Computed values

We ran DFT-r2SCAN on bulk BP (F-43m) in which 1.56% of the boron sites are occupied by beryllium (impurity density 6.7×10²⁰ cm⁻³) (periodic array of neutral dopants, at the undoped r2SCAN lattice, no spin-orbit coupling) (remark: the same calculation in HSE06 missed its lab check) and found that its rigid-band m*_opt of the dopant-free host at matched hole concentration is 0.394 m_0 and its unscreened plasma frequency ħω_p (rigid-band model of the undoped host, same hole density) is 1.53 eV. We ran DFT-r2SCAN on P-4m2 InAlP2 with 6.8×10²⁰ Be atoms/cm³ occupying 6.25% of the In positions (ordered alloy, periodic array of neutral dopants, at the undoped r2SCAN lattice, no spin-orbit coupling) (remark: the same calculation in HSE06 missed its lab check) and found that its rigid-band m*_opt of the dopant-free host at matched hole concentration is 0.661 m_0 and its unscreened plasma frequency ħω_p (rigid-band model of the undoped host, same hole density) is 1.19 eV. We ran TASK on r2SCAN geometries on bulk GaP (F-43m) in which 1.56% of the gallium sites are occupied by cadmium (impurity density 3.9×10²⁰ cm⁻³) (periodic array of neutral dopants, at the undoped r2SCAN lattice, no spin-orbit coupling) (remark: the same calculation in HSE06 missed its lab check) and found that its rigid-band m*_opt of the dopant-free host at matched hole concentration is 0.423 m_0 and its unscreened plasma frequency ħω_p (rigid-band model of the undoped host, same hole density) is 1.12 eV. We ran DFT-r2SCAN on bulk GaP (F-43m) in which 1.56% of the gallium sites are occupied by tin (impurity density 3.9×10²⁰ cm⁻³) (periodic array of neutral dopants, at the undoped r2SCAN lattice, no spin-orbit coupling) (remark: the same calculation in HSE06 missed its lab check; the sampled k-points may miss some valleys) and found that its m*_opt (undoped host + jellium, same electron concentration) is 0.396 m_0 and its unscreened plasma energy ħω_p of the undoped host at the same electron density in jellium is 1.16 eV. We ran TASK on r2SCAN geometries on BN in the cubic F-43m structure with 1.56% of the B atoms replaced by Ge (1.3×10²¹ cm⁻³) (periodic array of neutral dopants, at the undoped r2SCAN lattice, no spin-orbit coupling) (remark: the same calculation in HSE06 missed its lab check) and found that its m*_opt (undoped host, rigid bands, same electron concentration) is 0.397 m_0 and its unscreened ħω_p (undoped host, rigid bands, same electron concentration) is 2.15 eV. When bulk BAs (F-43m) in which 1.56% of the boron sites are occupied by beryllium (impurity density 5.7×10²⁰ cm⁻³) (periodic array of neutral dopants, at the undoped r2SCAN lattice, no spin-orbit coupling) is calculated with DFT-r2SCAN (remark: the same calculation in HSE06 missed its lab check), the rigid-band m*_opt of the dopant-free host at matched hole concentration is 0.327 m_0 and the unscreened plasma frequency ħω_p (rigid-band model of the undoped host, same hole density) is 1.55 eV. We ran HSE06 on r2SCAN geometries on BN in the cubic F-43m structure with 3.12% of the N atoms replaced by S (2.7×10²¹ cm⁻³) (periodic array of neutral dopants, at the undoped r2SCAN lattice, no spin-orbit coupling) (remark: this method missed its lab check) and found that its m*_opt (undoped host, rigid bands, same electron concentration) is 0.431 m_0 and its unscreened ħω_p (undoped host, rigid bands, same electron concentration) is 2.92 eV. We ran DFT-r2SCAN on Nb_Ga-doped α-Ga2O3 (R-3c) at 3.12% Ga-site occupancy (1.3×10^21 cm^-3) (periodic array of neutral dopants, at the undoped r2SCAN lattice, no spin-orbit coupling) (remark: the same calculation in HSE06 missed its lab check; dopant states pin the Fermi level, so the carrier count is an estimate) and found that its m*_opt (undoped host, rigid bands, same electron concentration) is 0.302 m_0 and its unscreened ħω_p (undoped host, rigid bands, same electron concentration) is 0.843 eV. When SiGe (F-43m) with Zn on 1.56% of the Ge sites (3.7×10²⁰ cm⁻³) (ordered alloy, periodic array of neutral dopants, at the undoped r2SCAN lattice, no spin-orbit coupling) is calculated with TASK on r2SCAN geometries (remark: the same calculation in HSE06 missed its lab check), the rigid-band m*_opt of the dopant-free host at matched hole concentration is 0.293 m_0 and the unscreened plasma frequency ħω_p (rigid-band model of the undoped host, same hole density) is 1.86 eV. When α-Ga2O3 (R-3c) with Hf on 6.25% of the Ga sites (2.6×10²¹ cm⁻³) (periodic array of neutral dopants, at the undoped r2SCAN lattice, no spin-orbit coupling) is calculated with LAK on r2SCAN geometries (remark: the same calculation in HSE06 missed its lab check), the m*_opt (undoped host, rigid bands, same electron concentration) is 0.533 m_0 and the unscreened ħω_p (undoped host, rigid bands, same electron concentration) is 2.59 eV. We ran r2SCAN on r2SCAN+rVV10 geometries on substitutionally N-doped HfS2 (P-3m1, 2.08% of S sites, 6.2×10²⁰ cm⁻³) (bulk layered crystal, periodic array of neutral dopants, at the undoped r2SCAN+rVV10 lattice, no spin-orbit coupling) (remark: the same calculation in HSE06 missed its lab check) and found that its rigid-band m*_opt of the dopant-free host at matched hole concentration is 0.843 m_0 and its unscreened plasma frequency ħω_p (rigid-band model of the undoped host, same hole density) is 1.01 eV. We ran TASK on r2SCAN geometries on zinc-doped InAlP2 (P-4m2) with [Zn_Al] = 1.4×10²¹ cm⁻³ (12.5% of that sublattice) (ordered alloy, periodic array of neutral dopants, at the undoped r2SCAN lattice, no spin-orbit coupling) (remark: the same calculation in HSE06 missed its lab check) and found that its conductivity effective mass of the undoped host with an equal hole concentration in jellium is 0.684 m_0 and its bare plasma energy of the undoped host with the same number of holes in jellium is 1.66 eV. When anatase TiO2 (I41/amd) with H on 3.12% of the O sites (1.8×10²¹ cm⁻³) (periodic array of neutral dopants, at the undoped r2SCAN lattice, no spin-orbit coupling) is calculated with LAK on r2SCAN geometries (remark: the same calculation in HSE06 missed its lab check), the m*_opt (undoped host, rigid bands, same electron concentration) is 1.14 m_0 and the unscreened ħω_p (undoped host, rigid bands, same electron concentration) is 1.49 eV. When bulk AlP (F-43m) in which 1.56% of the phosphorus sites are occupied by tellurium (impurity density 3.8×10²⁰ cm⁻³) (periodic array of neutral dopants, at the undoped r2SCAN lattice, no spin-orbit coupling) is calculated with LAK on r2SCAN geometries (remark: the same calculation in HSE06 missed its lab check), the m*_opt (undoped host, rigid bands, same electron concentration) is 0.419 m_0 and the unscreened ħω_p (undoped host, rigid bands, same electron concentration) is 1.12 eV. We ran TASK on r2SCAN geometries on BP (space group F-43m) doped with S to 1.3×10²¹ cm⁻³ (3.12% substitution of P) (periodic array of neutral dopants, at the undoped r2SCAN lattice, no spin-orbit coupling) (remark: the same calculation in HSE06 missed its lab check) and found that its m*_opt (undoped host, rigid bands, same electron concentration) is 0.387 m_0 and its unscreened ħω_p (undoped host, rigid bands, same electron concentration) is 2.19 eV. When bulk GaP (F-43m) in which 3.12% of the gallium sites are occupied by silicon (impurity density 7.7×10²⁰ cm⁻³) (periodic array of neutral dopants, at the undoped r2SCAN lattice, no spin-orbit coupling) is calculated with TASK on r2SCAN geometries (remark: the same calculation in HSE06 missed its lab check; the sampled k-points may miss some valleys), the m*_opt (undoped host + jellium, same electron concentration) is 0.402 m_0 and the unscreened plasma energy ħω_p of the undoped host at the same electron density in jellium is 1.63 eV.